Computed values

We ran r2SCAN+rVV10 on a neutral Mg-on-Zn antisite (site 1 of 2) in MgCdZn6O8 [P3m1] (32-atom cell, from the pure elements) (remark: doubtful: it includes the strain energy of another functional's geometry) and found that its formation energy is -2.47 eV.